DFT results

According to RPBE on rescaled r2SCAN geometries, a substrate-free layer, 3.06 nm thick, parallel to the (111) plane of NiAl (Pm3̄m) (37 atomic layers, both faces Al-terminated, 300 K, current along [10-1]) (remark: not checked against measurements) has a ballistic conductance normalised to width of 28.6 G₀/nm, a ballistic electrical conductance divided by cross-section area of 0.711 ×10¹⁵ S/m², a ballistic conductance per unit area relative to bulk of 0.713 and an electrical conductivity normalized to the bulk value for the same constant relaxation time of 0.599.
According to r2SCAN, off-center F_Al in Al₃Sc (Pm3̄m) has a relaxation volume in a 216-site supercell of 5.5 Å3, a nearest defect atom–Al distance of 1.82 angstrom, a displacement of the F defect atom from its site center of 1.29 angstrom and a Q_Bader(F), defect atom of -0.99 e.
According to RPBE//r2SCAN+rVV10, the reaction AlMe3 → C3H8Al* + H* (by C-H scission; AlMe3 = trimethylaluminium) on bare Cu(111) surface (0.88 nm² cell) (remark: r2SCAN+rVV10 missed its lab check on barriers) has an activation barrier from the adsorbed state of 1.17 eV and a transition-state level, with the zero of energy at the separated reactants of 1.55 eV.
According to HSE06 on r2SCAN geometries, an In atom (bonded to 6 O at 2.10 to 2.30 Å) in amorphous In-Ga-Zn-O (In:Ga:Zn = 3:1:2) (defect-free, quenched sample 7) (remark: such values missed their lab check, which had only other elements; a learned potential made the glass) has a ¹¹⁵In NMR quadrupolar coupling parameter C_Q of 165 MHz.
At the HSE06 ΔSCF on r2SCAN geometries level, interstitial F next to interstitial O in zinc-blende SiGe (F-43m) (an ordered alloy, charge -1, atom: Si with 1 O at 1.63 Å, 1 F at 1.78 Å and 3 Ge at 2.38 to 2.49 Å, 1.6 Å from the defect) (remark: such values missed their lab check; one k-point can split like atoms by about 0.3 eV; the frozen core may make Si's shifts 10 to 20% too large) shows a Si 2p core-electron binding energy shift (ΔCEBE) relative to the pristine lattice of 0.37 eV.
At the r2SCAN on HSE06 geometries level, Sn on Si's site in Si2N2O (Cmc21) (charge -1, spin 1/2, about C1 symmetry, nucleus: N with 2 Si at 1.68 to 1.69 Å and 1 Sn at 2.11 Å, 2.11 Å from the atom with the most spin) (remark: this charge is never the stable one; in a test radical the isotropic part was over 25% off the all-electron value) shows a ¹⁴N isotropic hyperfine coupling constant of 6.82 MHz and a ¹⁴N dipolar HFCC A_dip (A∥ = A_iso + 2A_dip) of 0.66 MHz.
At the r2SCAN+rVV10 level, the band of the rock of CH2 bonded to C and Zn (one mode per cell) at the reacting site after the step O-H* + ZnEt2 → O-ZnEt* + C2H6 on hydroxyl-terminated monoclinic HfO₂(1̄11) with 2.3 terminal and 2.3 bridged OH per nm² (1.3 nm² cell) (remark: not checked against measurements; the product may have lower forms) shows an infrared intensity I_⊥ (per cell, field perpendicular to the surface plane) of 18 km/mol.
At the rev-vdW-DF2 level, gaseous Ca(diglyme)(C2H12B2N)2 (C2H12B2N has SMILES [BH3-][N+]([BH3-])(C)C) (from the crystal with space group Pnma, 4 formula units per primitive cell) shows a permanent electric dipole moment (μ) of 6.19 D, a mean Ca-O bond length of 2.497 angstrom and a mean Ca-B bond length of 2.821 angstrom.
According to RPBE ΔSCF on r2SCAN+rVV10 geometries, a surface Ti atom (bonded to H and 7 Si, and to C and Al of the adsorbate; 0.1 Å above the adsorbate-free surface's top heavy atom) beside intact adsorbed AlMe2(OiPr) on bare (001) surface of C54-TiSi₂ (coverage 0.64 per nm²) (remark: its lab check passed, but had no case like this; the thin slab distorts; the surface is metastable, as it has a lower form; a bond of the surface opens) has a Ti 2p3/2 binding energy shift relative to the substrate peak of 0.51 eV.
According to rev-vdW-DF2, loss of the cyclic C(CHCH₃)CHCHCHCH ligand from adsorbed Ru(cyclo-C(CHCH₃)CHCHCHCH) to the Ru(101̄1) surface, leaving Ru* has a r(Ru···C) of the scissile bond in the transition structure of 2.32 angstrom, a magnitude of the imaginary vibrational wavenumber at the saddle point, slab kept rigid of 154 cm-1, a net charge on the adsorbate at the saddle point (Bader partitioning) of -0.60 e and a zero-point energy contribution to the forward activation barrier of -0.03 eV.
At the r2SCAN+rVV10 level, the band of the antisymmetric N-H stretch of NH2 bonded to Si (4 modes per cell) at the reacting site after the step N-H* + HfCl4 → N-HfCl3* + HCl on α-cristobalite SiO2(101) with 4.9 NH2 per nm² (1.6 nm² cell) (remark: such values missed their lab check in r2SCAN+rVV10; one of several forms of this termination; the product may have lower forms) shows a lowest harmonic frequency in the band of 3558 cm-1 and a highest harmonic frequency in the band of 3593 cm-1.
According to DD-r2SCAN, the Nbᵢ defect in diamond cubic Si (net spin 1 μB at charge 0 and 0 μB at charge -1) (remark: such values missed their lab check) has a FWHM at 0 K of the luminescence from electron capture by a centre of charge 0 of 0.10 eV and an emission linewidth at 0 K for hole capture by the -1 charge state of 0.11 eV.
According to rev-vdW-DF2, the surface reaction NHNH_ads → NHN_ads + H_ads on single-crystal Pt(111) (remark: not checked against measurements) has a ΔE of reaction with adsorbates at infinite separation of -0.21 eV.
According to r2SCAN on r2SCAN+rVV10 geometries, a C atom (in C2H5Zn; bonded to 3 H and C) of reacted ZnEt2 (split into C2H5Zn (on W) and C2H5 (on W)) on pristine W(110) (coverage 0.88 per nm²) (remark: other products may be lower) has an atoms-in-molecules (AIM) charge on C in the ground state of 0.01 e.
At the ωB97M-V with measured sublimation enthalpies and rev-vdW-DF2's formation energy of the solid level, the reaction 2 Al(C2H5)3(g) + 1/2 [RhCl3]2(g) → RhAl(s) + AlCl3(g) + 3 C2H4(g) + 3 C2H6(g) (remark: this method missed its lab check) shows a reaction enthalpy ΔH at T = 298 K of -7.26 eV.
According to HSE06, the N_{O} defect in rhombohedral LaAlO₃ (in its lowest form at each charge) (remark: rough, as the host's stress is far from linear; not checked against measurements) has a relaxation volume of the defect with charge -1, electron chemical potential at the VBM of 2.9 Å3, a ΔV_rel (q = -1, E_F = E_C) of 4.4 Å3, a biaxial strain coefficient of the formation energy ((001) plane, tensile strain positive) in charge state -1, Fermi energy at the valence-band maximum of -46 meV/%, a strain derivative of the defect formation energy for uniaxial stress along [100] (tensile strain positive), charge state -1, E_F at the VBM, minimum over defect orientations of -32 meV/% and a max. dE_f/dε over orientations (uniaxial stress ∥ [100], tensile ε > 0, q = -1, E_F = E_VBM) of 34 meV/%.